First-principles data

compound; symmetry; system; theory; remark; result
Y6ZnSe5; C2/m; (010) slab, 18.2 Å film; LDA; doubtful: it includes the strain energy of another functional's geometry; surface energy γ 1.07 J/m^2
K2PdS2; Immm; (100) surface, 9.0 Å film; HSE06; doubtful: the run may have ended in a false, metastable or unconverged electronic or spin state; calculated bandgap energy 0.00 eV